Compound  Symmetry  Functional  Result
LaAgOTe  No. 129  r2SCAN+rVV10  theoretical density 7.38 g/cm3; E$_{compound}$ − E$_{competing}$ phases -14 meV per atom; cohesion energy 5.32 eV/atom
Ba7InTa16O48  Cm  B3LYP  theoretical bandgap energy 1.78 eV
Sc$_{2}$TeSe$_{2}$  No. 70  HSE06+D3  mean atomic volume 24.7 Å^3/atom
tin sulfide Sn$_{3}$S$_{4}$  No. 12  evGW0 from r2SCAN  E$_{g}$^dir (evGW₀) 0.86 eV